## clean platinum (111) surface, reaction [C4H9S]* + MoCl5 → Cl* + [C4H9S]MoCl4 at a full inhibitor layer of butanethiol (bound by BuSH → C4H9S* + ½ H2; 5.4 per nm²), less one molecule per cell,, 1.67 nm² supercell, gas pressure 10 Pa
transition-state theory on r²SCAN+rVV10 results
remark: not checked against measurements; a lower path may exist; from a constrained structure, not a true saddle; the products lie above the transition state; the top may be a constrained point on the way into the layer; with estimated vibrations
Arrhenius Ea of the reaction from the adsorbed state at 400 °C: 0.61 eV
log10 of the frequency factor for reaction of the adsorbed molecule in s⁻¹ at 400 °C: 13.5
log10(k/s⁻¹) from the adsorbed state at 400 °C: 8.9
log10 of the reactive sticking coefficient at 400 °C: -3.6

## W(110)-(2×1)-O (0.5 ML, threefold hollow sites), bis(ethylcyclopentadienyl)ruthenium adsorbed on a full inhibitor layer of (dimethylamino)trimethylsilane (bound by SiMe3(NMe2) → SiC3H9* + C2H6N*; 1.2 per nm²), 1.70 nm² of surface per supercell
optB88-vdW//r²SCAN+rVV10 results
remark: not checked against measurements
molecular E_ads, negative for exothermic adsorption: -1.30 eV

## clean copper (100) surface, reaction Hf(NMe2)4 → C8H23HfN4* + H* (by C-H scission; Hf(NMe2)4 = tetrakis(dimethylamido)hafnium) at a full inhibitor layer of butanethiol (bound by BuSH → C4H9S* + ½ H2; 5.9 per nm²), less one molecule per cell,, 1.01 nm² supercell, gas pressure 10 Pa
transition-state theory on optB88-vdW//r²SCAN+rVV10 results
remark: not checked against measurements; a higher saddle may lie on the way; a product has no bond to the surface, and might desorb; the reference layer relaxed to a lower form; with estimated vibrations
log₁₀ of the net reaction rate per surface site (s⁻¹) at 150 °C, side reactions ignored: -27.0
log₁₀ of the net reaction rate per surface site (s⁻¹) at 250 °C, side reactions ignored: -22.9
log₁₀ of the net reaction rate per surface site (s⁻¹) at 350 °C, side reactions ignored: -20.0

## bare Cu(111) versus amorphous SiO2 with 4.1 OH per nm², initial uptake of hydridodimethylaluminium with no inhibitor, precursor at 10 Pa
transition-state theory on r²SCAN+rVV10 (no better than guessing on published processes) results
remark: this method missed its lab check on sticking probabilities; first steps on ideal surfaces, not a film's selectivity; one patch of a glass that a learned potential made; the slab has a lower form; this approach missed its lab check on selectivity; uptake on Cu(111) may be too high
base-10 logarithm of the uptake rate on Cu(111) relative to SiO₂ at 150 °C: 0.0
base-10 logarithm of the uptake rate on Cu(111) relative to SiO₂ at 250 °C: 0.0
base-10 logarithm of the uptake rate on Cu(111) relative to SiO₂ at 350 °C: 0.0

## clean Ir(111) vs. amorphous SiO₂ with 4.1 OH/nm², initial uptake of (cyclopentadienyl)tris(dimethylamido)hafnium with no inhibitor, at 10 Pa precursor
transition-state theory on r²SCAN+rVV10 (no better than guessing on published processes) results
remark: this method missed its lab check on sticking probabilities; first steps on ideal surfaces, not a film's selectivity; one patch of a glass that a learned potential made; the slab has a lower form; this approach missed its lab check on selectivity; uptake on Ir(111) may be too high
base-10 logarithm of the uptake rate on Ir(111) relative to SiO₂ at 150 °C: 0.0
base-10 logarithm of the uptake rate on Ir(111) relative to SiO₂ at 250 °C: 0.0
base-10 logarithm of the uptake rate on Ir(111) relative to SiO₂ at 350 °C: 0.0

## amorphous TiO2 with 4.1 OH per nm², carrying the product of O-H* + Ru(chd)(CO)3 → O-Ru(CO)3(chd·H)*, reaction Ru(CO)3(chd·H)* + H2 → RuH(CO)3(chd·H)* + H* (with that H on an atom that held the fragment), 1.46 nm² of surface per supercell
r²SCAN+rVV10 results
remark: one patch of a glass that a learned potential made
length of the new H-O bond in the product: 0.96 angstrom
length of the new Ru-H bond in the product: 1.64 angstrom

## a-Si₃N₄ slab terminated by NH₂ (4.3 nm⁻²) and NH (4.3 nm⁻²), reaction [C9H21NO3Si]H* + Hf(NMe2)4 → [C9H21NO3Si]Hf(NMe2)3* + HNMe2 (Hf(NMe2)4 = tetrakis(dimethylamido)hafnium) at a full inhibitor layer of (3-aminopropyl)triethoxysilane (bound by APTES → SiC9H22NO3* + H*; 1.7 per nm²), 1.16 nm² of surface per supercell
rev-vdW-DF2//r²SCAN+rVV10 results
remark: not checked against measurements; its edge-sharing tetrahedra may be unusually reactive; one patch of a glass that a learned potential made; the reference layer relaxed to a lower form; the slab has a lower form
reaction energy to the adsorbed products, relative to the separated reactants: -0.13 eV

## clean (100)-oriented TiN surface, bis(ethylcyclopentadienyl)ruthenium adsorbed on a full inhibitor layer of ethanethiol (bound by EtSH → C2H5S* + ½ H2; 5.0 per nm²), 1.78 nm² of surface per supercell
rev-vdW-DF2//r²SCAN+rVV10 results
remark: not checked against measurements
molecular E_ads, negative for exothermic adsorption: -0.54 eV

## bare cubic TaN(100), distorted versus amorphous SiO2 with 4.1 OH per nm², initial uptake of Hf(NO3)4 with no inhibitor, at 10 Pa precursor
transition-state theory on optB88-vdW//r²SCAN+rVV10 (no better than guessing on published processes) results
remark: r2SCAN+rVV10 missed its lab check on sticking probabilities; first steps on ideal surfaces, not a film's selectivity; one patch of a glass that a learned potential made; the limits are for a further step that takes 1 s or no time; the slab has a lower form; this approach missed its lab check on selectivity; uptake on TaN(100) may be too high
lower limit of lg(r_TaN(100)/r_SiO₂) at 150 °C: 0.0
upper bound of the log10 uptake-rate ratio of TaN(100) to SiO₂ at 150 °C: 1.5

## hydroxylated monoclinic ZrO2(-111), with 4.5 bridging OH per nm², carrying the product of O-H* + Ru(EtCp)(dmpd) → O-Ru(EtCp)* + Hdmpd, reaction Ru(EtCp)* + H2 → RuH* + EtCpH, 1.33 nm² of surface per supercell
rev-vdW-DF2//r²SCAN+rVV10 results
remark: not checked against measurements; a barrierless path may exist; from a constrained structure, not a true saddle
apparent activation energy relative to the separated reactants: 0.21 eV

## amorphous HfO₂ with 6.7 OH per 100 Å² of surface, reaction O-H* + Hf(NEtMe)4 → O-Hf(NEtMe)3* + HNEtMe (Hf(NEtMe)4 = tetrakis(ethylmethylamido)hafnium) at a full inhibitor layer of bis(dimethylamino)dimethylsilane (bound by SiMe2(NMe2)2 + H* → SiC4H12N* + C2H7N; 1.7 per nm²), 1.19 nm² supercell, gas pressure 10 Pa
transition-state theory on optB88-vdW//r²SCAN+rVV10 results
remark: not checked against measurements; a surface atom is drawn up, over an unknown barrier; an unconfirmed saddle; one patch of a glass that a learned potential made; with estimated vibrations
log₁₀ of the net reaction rate per surface site (s⁻¹) at 150 °C, side reactions ignored: -10.9
log₁₀ of the net reaction rate per surface site (s⁻¹) at 250 °C, side reactions ignored: -9.9
log₁₀ of the net reaction rate per surface site (s⁻¹) at 350 °C, side reactions ignored: -9.2

## amorphous MoO3 with 4.1 OH per nm² (a model of molybdenum's native oxide), carrying the product of O-H* + MoO2(acac)2 → O-MoO2(acac)* + Hacac, reaction MoO2(acac)* + H2 → (MoO2(acac)·H2)* (with its H-H bond parted), 1.46 nm² supercell, gas pressure 10 Pa
transition-state theory on r²SCAN+rVV10 results
remark: not checked against measurements; from a constrained structure, not a true saddle; one patch of a glass that a learned potential made; the precursor's own reaction is doubtful; with estimated vibrations
Arrhenius Ea of the reaction from the adsorbed state at 250 °C: 1.83 eV
log10 of the frequency factor for reaction of the adsorbed molecule in s⁻¹ at 250 °C: 11.3
log10(k/s⁻¹) from the adsorbed state at 250 °C: -6.3
lg(k_rev/s⁻¹), T = 250 °C: -6.4
log10 of the reactive sticking coefficient at 250 °C: -18.7

## bare TiC(100), reaction Hf(NEtMe)4 → Hf(NEtMe)3* + NEtMe* (Hf(NEtMe)4 = tetrakis(ethylmethylamido)hafnium), 1.21 nm² cell, gas at 10 Pa
transition-state theory on rev-vdW-DF2//r²SCAN+rVV10 results
remark: this method missed its lab check on sticking probabilities; a higher saddle may lie on the way; crowded by its periodic images; the product can fall back, so it assumes a further step that takes 1 s
log₁₀ of the net reaction rate per surface site (s⁻¹) at 150 °C, side reactions ignored: -0.2
log₁₀ of the net reaction rate per surface site (s⁻¹) at 250 °C, side reactions ignored: -1.0
log₁₀ of the net reaction rate per surface site (s⁻¹) at 350 °C, side reactions ignored: -3.7
log₁₀ of the net reaction rate per surface site (s⁻¹) at 450 °C, side reactions ignored: -5.7

## clean TiSi₂(001) with the C54 structure, reaction HfCp(OMe)3 → Hf(C5H5)(OMe)2* + OMe* (HfCp(OMe)3 = (cyclopentadienyl)trimethoxohafnium), 1.57 nm² of surface per supercell
r²SCAN+rVV10 results
remark: not checked against measurements; other bonds change too; the slab has a lower form
reaction energy to the adsorbed products, relative to the separated reactants: -3.44 eV

## germanium (100) surface, 2×1 dimer reconstruction, with one hydrogen atom on each dimer atom, reaction Ge-H* + HfCl4 → Ge-HfCl3* + HCl, 1.28 nm² supercell, gas pressure 10 Pa
transition-state theory on ωB97M-V//r²SCAN+rVV10 results
remark: r2SCAN+rVV10 missed its lab check on sticking probabilities; with estimated vibrations
log10(k/s⁻¹) from the adsorbed state at 250 °C: -3.1

## Cu2O(100) with 5.6 bridging OH per nm² (a model of copper's native oxide), carrying the product of O-H* + MoO2Br2 → O-MoO2Br* + HBr, reaction MoO2Br* + H2 → MoHO2* + HBr, 1.43 nm² cell
r²SCAN+rVV10 results
remark: not checked against measurements
activation barrier relative to the adsorbed state: 1.43 eV
apparent activation energy relative to the separated reactants: 1.33 eV
reaction energy to the adsorbed products, relative to the separated reactants: 1.11 eV
overall energy change of reaction from isolated reactants to isolated products: 1.49 eV
by-product desorption energy: 0.38 eV